Simulation summary

According to harmonic transition-state theory on RPBE//rev-vdW-DF2, the reaction Mo(N(CH3)2)4* → Mo(N(CH3)2)3* + N(CH3)2* on Mo(110) precovered with 11.4 H per nm² (slab area 1.75 × 10⁻¹⁴ cm² per cell) (remark: may be too fast, as any rise to the separated fragments isn't counted) has a log10 of the reaction probability per collision from the gas (300 °C, if the layer doesn't block it) of -19.3.
According to harmonic transition-state theory on r2SCAN+rVV10//rev-vdW-DF2, the decomposition of surface-bound IrF6 to surface-bound IrF5 and F on Ir(111) with 7.8 coadsorbed Si atoms per nm² (slab area 1.03 × 10⁻¹⁴ cm² per cell) (remark: the same calculation in rev-vdW-DF2 missed its lab check on clean surfaces' barriers; the surface itself rearranges; may be too fast, as any rise to the separated fragments isn't counted; further bonds break past the saddle) has a log10 of the reaction probability per collision from the gas (300 °C) of 0.0.
According to harmonic transition-state theory on rev-vdW-DF2, the reaction NH3* → NH2* + H* on Ru(0001) precovered with 2.0 CH2CHCHCH2 per nm² (1.02 nm² cell) (remark: this method missed its lab check on clean surfaces' barriers; any barrier to entering the layer is left out) has a log10 of the reaction probability per collision from the gas (300 °C, if the layer doesn't block it) of -3.9.
According to harmonic transition-state theory on rev-vdW-DF2, H abstraction from NH3* forming NH2* and H* on Rh(111) functionalized with 1.3 acac per nm² (1.57 nm² cell, acac: acetylacetonate) (remark: this method missed its lab check on clean surfaces' barriers; any barrier to entering the layer is left out) has a log10 of the reaction probability per collision from the gas (300 °C, if the layer doesn't block it) of -2.9.